Simulation summary

DFT-r2SCAN gives a Cl_O center in Cu2O [Pn-3m, no. 224] (remark: this charge state isn't settled) a dNN(Cl–Cu) at q = +1 of 2.15 Å, a Cl off-site displacement, q = +1 of 0.40 Å, a dNN(Cl–Cu) at q = 0 of 2.26 Å, a Cl off-site displacement, q = 0 of 1.59 Å, a dNN(Cl–Cu) at q = -1 of 2.31 Å and a Cl off-site displacement, q = -1 of 1.73 Å.